Calculated properties

DFT-HSE06 gives a strontium–vacancy defect pair (Sr(La)–Vac(O)) in A-lanthanum sesquioxide (charge 0, spin 1/2, on the O site with 6 La at a mean 2.73 Å, about Cs symmetry, nucleus: La with 6 O at 2.30 to 2.76 Å, 3.93 Å from the atom with the most spin, mean of 2 alike) (remark: the isotropic part lacks core polarization) an isotropic HFCC for lanthanum-139 of 146 MHz and an anisotropic ¹³⁹La hyperfine coupling constant b (A∥ = a + 2b) of 22.2 MHz.

DFT-HSE06 gives La on Hf's site next to N on O's site in monoclinic HfO2 (P21/c) (charge -1, spin 1/2, on the O site with 4 Hf at a mean 2.20 Å, about C1 symmetry, nucleus: La with 6 O at 2.23 to 2.44 Å and 1 N at 2.42 Å, part of the defect, 2.42 Å from the atom with the most spin) (remark: this charge is never the stable one; the isotropic part lacks core polarization) an isotropic HFCC for lanthanum-139 of 165 MHz and an anisotropic ¹³⁹La hyperfine coupling constant b (A∥ = a + 2b) of 73.0 MHz.

DFT-HSE06 gives a lanthanum–lanthanum defect pair (La(Al)–La(Al)) in sapphire (aluminum(III) oxide) (charge -1, spin 1/2, about C1 symmetry, nucleus: La with 9 O at 2.17 to 3.02 Å, part of the defect, 3.29 Å from the atom with the most spin) (remark: hardly checked against measurements for such a metal; the orbital term is left out, and may be large; the isotropic part lacks core polarization) an isotropic HFCC for lanthanum-139 of 225 MHz and an anisotropic ¹³⁹La hyperfine coupling constant b (A∥ = a + 2b) of 33.2 MHz.